Calculated properties

Task: estimate the TASK on r2SCAN+rVV10 geometries result for P-3m1 HfS2 doped with 1.7×10^21 cm^-3 Ta on Hf sites (11.1% substitution) (layered bulk crystal, periodic neutral dopants, pristine r2SCAN+rVV10 cell, no SOC) (remark: not checked against measurements; its carriers are neither clearly free nor bound).
Answer: Ta d-band center (minority spin, in the conduction band) relative to the valence band maximum 2.58 eV, bottom of the minority-spin tantalum d level in the conduction band above the valence band edge 1.99 eV, top of the spin-minority Ta d states lying in the conduction band relative to the valence band maximum 3.45 eV, filling fraction of the minority-spin Ta d level resonant with the conduction band 0.0 % and Ta site projection of the spin-minority Ta d-derived conduction-band state 34 %